Within PBEsol, Cs1 F6 K1 Pb1 (space group P3m1) is found to have an average ε_∞ of 2.395, a direction-averaged n(0) of 1.548 and a birefringence (n_e − n_o) of -0.023. Within WC, Cd1 Mg1 Te4 Zn2 (space group P-42m) is found to have a volume per atom of 30.6 Å³/atom.